First-principles data

At the DFT-PBEsol level, YIn2GaN4 (space group P3m1) (remark: without LO-TO splitting) shows a highest Γ-point phonon frequency of 645 cm-1.

At the DFT-r2SCAN level, CrZnSn2O6 (space group R3) shows a volume per atom of 11.6 Å3/atom.

According to HSE06+D3, Al2Te5 (space group Cmc21) (-1% biaxial strain in the (001) plane) has a computed minimum direct energy gap of 1.807 eV, a strain energy per atom of 1.141 meV atom⁻¹ and an average in-plane stress (σxx + σyy)/2 (tensile > 0) of -0.550 GPa.

At the PET-MAD-S 1.6+D3(BJ) (machine-learned potential) level, Cu2CdSiSSe3 (space group Cm) shows a lowest optical phonon frequency at Γ (imaginary shown as negative) of 42.36 cm-1.

According to HSEsol, Hg2Cd2SeTe3 (space group Amm2) has a computed minimum direct energy gap of 0.314 eV.

At the DFT (LDA) level, Sr3OS2 (space group P-3m1) shows a Debye characteristic temperature from elastic data of 358.3 K.

At the SCAN+rVV10 level, InGa4As3NSb (space group Cm) (remark: doubtful: it includes the strain energy of another functional's geometry) shows a formation enthalpy of -0.22 eV per atom.

According to MACE-MPA-0 (machine-learned potential), IrPt5 (space group P4/mmm) has a highest Gamma-point phonon wavenumber of the calculated cell of 177.3 cm-1.